First-principles data

| Crystal | Space group | Case | Theory | Remark | Result |
|---|---|---|---|---|---|
| Na3Pr2YO6(001) slab | Fddd | against: Si | r2SCAN+rVV10 | 4f levels left out | E_vac − E_VBM (semilocal DFT) 4.50 eV; electron affinity (semilocal DFT) 0.22 eV |
| ZnAl2SiN4 | Pmc21 | - | DD-r2SCANH with spin-orbit coupling | - | lowest direct band-to-band transition energy minus band gap in DD-r2SCANH 0.20 eV |
| Ag3O | P-31m | - | r²SCAN | - | shear modulus μ 31 GPa; Young's modulus 86 GPa |
| LiZnBeAlSe4 | Pc | - | r2SCAN+rVV10, without spin-orbit coupling, averaged at 300 K, over all directions | - | direction-averaged hole mass 1.20 m_e |
| ZrVSi | I4/mmm | - | r²SCAN | - | net magnetization 0.00 Bohr magnetons per atom |
| Y2AcS4(130) slab | Cmcm | - | r²SCAN | - | work function φ 2.26 eV |
| LiTl2ZnAlS4 | C222 | - | r²SCAN | - | formation energy -0.95 eV/atom |
| ZnGa2SiAs4(102) slab | I-42m | - | r²SCAN | - | E_vac − E_VBM 5.22 eV |
| DyHCl | P4/nmm | - | r²SCAN | - | bulk elastic modulus 31 GPa |
| K11Pt4(HSO3)4(SO3)4Br2Cl7 | P1 | no spin | r²SCAN | - | formation energy -1.53 eV/atom |
| Er3Zn6Si2 | R-3m | - | r²SCAN | - | formation energy -0.51 eV/atom |
| K3AgMg4(AsO4)4·4H2O | P1 | - | HSE | - | bandgap calculated with spin–orbit coupling (SOC) 4.55 eV; density 3.31 g/cm^3; decomposition energy (negative if stable) 14 meV/atom |